Compound & Case & Method & Remark & Result \\
\hline
substrate-free HfO$_2$ film 6 cation layers thick, cut parallel to the (110) plane of the tetragonal P42/nmc crystal & 2 adsorbed NH$_3$ per face per 26 Å² surface unit cell, indices based on a 3.6 × 3.6 × 5.2 Å unit cell & r2SCAN on r2SCAN+rVV10 geometries & not checked against measurements; the film left that phase as it relaxed, and what it became depends on the search; the phase may yet survive in DFT; sensitive to the arrangement of H & magnitude of the difference between its faces' vacuum levels 0.00 eV \\
substrate-free ZrO$_2$ film 5 cation layers thick, cut parallel to the (101) plane of the tetragonal P42/nmc crystal & 3 adsorbed NH$_3$ per face per 45 Å² surface unit cell, indices based on a 3.6 × 3.6 × 5.2 Å unit cell & r2SCAN+rVV10 & not checked against measurements; it may have no barrier to the lower form; sensitive to the arrangement of H; only metastable & magnitude of the difference between its faces' vacuum levels 0.00 eV; change in ionisation energy from the bare film (from the bulk band edge, mean of both faces) -2.03 eV \\
freestanding (111)-oriented monoclinic Hf$_{0.5}$Zr$_{0.5}$O$_2$ (P21/c) thin film with a thickness of 5 cation layers & alternating Hf and Zr planes, 4 O replaced by NH per 49 Å² cell on each surface & PBEsol on r2SCAN+rVV10 geometries & not checked against measurements; sensitive to the arrangement of H & magnitude of the difference between its faces' vacuum levels 0.02 eV \\